Simulation summary

formula  symmetry  case  method  remark  electron effective mass [electron masses]
YSc3In3N7  No. 160  -  BLYP  -  0.50
Sb3ScSe2Te4  -  free-standing 2D crystal, on the lattice of Sb3GaSe2Te4  DFT (PBE)  doubtful  0.15
rock-salt LiCl  -  -  DFT (LDA)  -  0.42
Pb2ZrTiO6  No. 87  +2% biaxial strain in the (110) plane  DFT (PBEsol)  doubtful  0.88
WMoO6  P4212  -  DFT (r2SCAN)  -  0.24
ScInN2  No. 123  -  DFT (PBEsol)  -  0.12
Al2Ge4O11  P-1  +1% uniaxial strain along [010]  rev-vdW-DF2  -  0.43
AlBAsSb  R3m  -  DFT (PBE)  -  0.34
Ge3Si3N8  No. 146  +2.4% biaxial strain in the (10-10) plane, other dimensions held  DFT (PBE)  -  0.30
MnCl2  C2/m  -1% biaxial strain in the (001) plane  DFT (LDA)  -  1.78
In2Ga3P4As  No. 44  -0.8% biaxial strain in the (010) plane  DFT (PBE)  -  0.06
Rb2TaNbO6  No. 123  -  optB88-vdW  doubtful  0.40